gaseous SnH2F, name: fluorodihydridotin / G0W0@ωB97X-D3(BJ)//ωB97X-D3(BJ) (remark: not checked against measurements) / negative of the energy of occupied level 7 relative to vacuum, counted from the highest, degenerate levels grouped 17.0 eV / negative of the energy of occupied level 8 relative to vacuum, counted from the highest, degenerate levels grouped 17.6 eV / negative of the energy of occupied level 9 relative to vacuum, counted from the highest, degenerate levels grouped 34.8 eV
near-interfacial V_O defect with one N atom added, a-Al2O3 on a-InGaZnO4, 0.4 Å into the amorphous Al2O3 from interface 2 / HISS (remark: one site in one model; includes a wider rearrangement of the stack; a lower state of another sort isn't counted; an unsure charge correction; a lower structure may be missing; not checked against measurements) / binding energy of N relative to a free N atom (positive if bound), Fermi level at the VBM of amorphous InGaZnO4 8.51 eV
rhombohedral LaAlO3, missing aluminum atom (V_Al), net spin 0 μB at charge -1 and 1 μB at charge -2 / HSE06 (remark: one charge is never the lowest (negative U); one vibration describes it poorly; from an extrapolated curve; such barriers missed their lab check, and real ones can be far lower) / classical activation energy for electron capture at charge -1, from the CC diagram 0.05 eV / hole capture barrier Eb (classical, CCD, initial charge state q = -2) 0.39 eV
α-cristobalite SiO2(101) with 2.4 OSiMe3 and 2.4 OH per nm², reaction O-H* + WF6 → O-WF5* + HF (first ligand exchange), 1.63 nm² cell / HSE06-D3(BJ)//r2SCAN+rVV10 (remark: r2SCAN+rVV10 missed its lab check on barriers) / energy barrier relative to the adsorbed reactants 1.13 eV / ΔETS (vs. separated reactants) 0.75 eV / E(TS) − E(adsorbed products) 1.20 eV / overall Ea (max. rise from any state to a later state, incl. desorption) 1.13 eV
reaction Ru(CH2CHCHCH2)(PhEt)* + O* → Ru(CH2CHCHCH)(PhEt)* + OH* on Ru(0001), PhEt: ethylbenzene / harmonic transition-state theory on RPBE//rev-vdW-DF2 (remark: a bond is so stretched that an adsorbate may be little more than its pieces; the barrier may be far too high, as the path may not begin at the reactant's lowest pose) / log10 k_fwd (s⁻¹ per site, unit coverages) at 200 °C -9.2 / log10 k_fwd (s⁻¹ per site, unit coverages) at 300 °C -5.6 / log10 k_fwd (s⁻¹ per site, unit coverages) at 400 °C -3.0
[FeBr2(H2O)4]⁺(aq), octahedral, sextet / ωB97M-V/SMD//B3LYP-D4 with no outer waters / intrinsic atomic orbital (IAO) charge of the Fe atom 1.74 e / mean IAO charge of the coordinated bromine atoms -0.60 e / average net charge per water ligand from IAO population analysis 0.11 e / IAO charge on the most positive H 0.445 e / spin population on Fe 4.23
a-In-Zn-O (cation ratio In:Zn = 2:1), O atom (bonded to 3 In and 1 Zn; 2.79 Å from the defect) at an O vacancy holding two H (charge 0; as two H on metals; the missing O was bonded to 4 In; nearest metals In at 1.9 Å, In at 2.1 Å, In at 2.4 Å, In at 2.6 Å and In at 3.4 Å) / r²SCAN (remark: such values missed their lab check; a learned potential made the glass) / ¹⁷O quadrupolar coupling constant C_Q -2.45 MHz / electric-field-gradient (EFG) asymmetry η 0.53
baddeleyite-type HfO2, indium-indium pair (In_Hf–In_Hf), charge 0, atom: In with 6 O at 2.08 to 2.31 Å, part of the defect / PBEsol ΔSCF on r2SCAN geometries (remark: such values missed their lab check, which had only other elements) / In 3d core-level shift with respect to In_Hf in the -1 charge state 0.46 eV
cubic NiSi2 (Fm-3m), cobalt atoms randomly occupying nickel lattice sites, 12.1 per 100 lattice sites, or 36% of the Ni sites / PBEsol / minimum interatomic distance r_min for Co-Co pairs 3.76 Å / shortest Co–Ni distance 3.75 Å / shortest Co–Si distance 2.27 Å / minimum interatomic distance r_min for Ni-Ni pairs 3.74 Å / shortest Ni–Si distance 2.28 Å / minimum interatomic distance r_min for Si-Si pairs 2.61 Å
amorphous In-Zn oxide (In:Zn = 1:5), O atom (neighbours Zn at 1.96 Å (which has 4 O), Zn at 2.01 Å (4 O), Zn at 2.04 Å (4 O), In at 2.17 Å (3 O); 2.91 Å from the defect) at an O vacancy (charge 0; the missing O was bonded to 2 In and 2 Zn; nearest metals In at 1.7 Å, Zn at 1.9 Å, Zn at 2.1 Å, In at 2.9 Å and Zn at 3.2 Å), 1 eV broadening, energy scale calibrated to ZnO's measured peak / r2SCAN with half a core hole (remark: not checked against measurements; a learned potential made the glass; it may ionize in a larger cell) / peak absorption cross section at the oxygen K edge (1st peak out of 2) 1.43 Mb / O K-edge XAS intensity at the top of peak 2 of 2 (as a cross section) 0.50 Mb
θ-Al2O3 (C2/m), vacancy-magnesium pair (V_Al–Mg_Al), charge -1, spin 3/2, on the Al site with 4 O at a mean 1.77 Å and the Al site with 6 O at a mean 1.93 Å, about Cs symmetry / PBEsol on HSE06 geometries (remark: the ground state is unsure) / N↑ − N↓ summed over all Al atoms -0.02 electrons / N↑ − N↓ summed over all Mg atoms 0.00 electrons / N↑ − N↓ summed over all O atoms 3.02 electrons
InGaZnO4 (P2/m), vacancy of O next to a vacancy of O, Ga and Zn ordered in rows, charge +1, spin 1/2, on the O site with 3 In and 1 Zn at a mean 2.12 Å and the O site with 3 In and 1 Zn at a mean 2.12 Å, about C2h symmetry, nucleus: O with 1 Ga at 1.95 Å and 3 In at 2.18 to 2.26 Å, 2.18 Å from the atom with the most spin, mean of 4 alike / r2SCAN on HSE06 geometries (remark: this charge is never the stable one) / ¹⁷O NQCC -1.59 MHz / N↑ − N↓ in the atom's Voronoi cell 0.026 electrons
gaseous WCl5(thf), name: pentachloro(tetrahydrofuran)tungsten / binary-encounter-Bethe (BEB) theory on G0W0 levels//ωB97X-D3(BJ) (remark: not checked against measurements) / peak value of the total electron ionisation cross-section Q_ion 35.2 Å² / electron energy at the ionization cross section maximum 70 eV
a-In–Ga–Zn–O with cation ratio In:Ga:Zn = 1:2:1, O atom (bonded to 1 In and 2 Ga; 3.97 Å from the defect) at an O vacancy with one H 3.9 Å away (charge -1; as H on metal; the missing O was bonded to 1 In and 2 Ga; the metals nearest to the vacant site are In at 1.4 Å, Ga at 1.7 Å, Zn at 2.2 Å, Ga at 2.8 Å and Zn at 3.6 Å) / r²SCAN (remark: not checked against measurements; a learned potential made the glass; metals trap two of the electrons, and in HSE06 such forms are almost never as stable as charge +1; without the cell's charged background, about 0.2 eV higher per unit of positive charge; with the core hole its sign may differ) / O 1s BE shift (initial state only) vs. mean O BE of the defect-free film -0.76 eV / initial-state O 1s core-level binding energy shift relative to the same atom in the defect-free structure -0.04 eV
reaction RhCp(CO)2* → Rh(CO)2* + (Cp)* on Rh(111) / harmonic transition-state theory on RPBE//rev-vdW-DF2 (remark: a ligand is bound by another atom than usual; it probably has a faster way to split; DFT didn't follow the whole path) / log10 of the reverse rate constant in s⁻¹ at 300 °C, per site at unit coverages 6.1
initially adsorbate-free Mo(110) slab with H added at an areal density of 21.5 nm⁻², recoil ejection of MoH from the surface, kick along the outward normal to the group MoH as a whole with ligands that it shared with its neighbours, which has 10 Mo-Mo, 3 Mo-H and 1 H-Mo bonds to the surface and whose Mo lies 1.17 Å below the highest atom, 0.84 nm² cell at 0 K / r2SCAN molecular dynamics (remark: this method missed its lab check on differences between elements' cohesive energies; it probably has to squeeze past another atom) / threshold recoil energy (at which the Mo leaves as Mo) 10.0 eV